Simulation summary

We ran r²SCAN (VASP) on the H interstitial at an extrinsic (111) SF in silicon in Fd3̄m (+1 charge state, referenced to its preferred site in the bulk) (remark: not checked against measurements) and found that its segregation energy at a site with 2 silicon neighbours, 0.0 Å from the fault centre is 0.036 eV, its segregation energy at a site with 2 silicon neighbours, 1.6 Å from the fault centre is -0.002 eV, its segregation energy at a site with 2 silicon neighbours, 3.1 Å from the fault centre is -0.055 eV, its segregation energy at a site with 2 silicon neighbours, 4.6 Å from the fault centre is 0.004 eV and its segregation energy at a site with 2 silicon neighbours, 14.1 Å from the fault centre is 0.009 eV.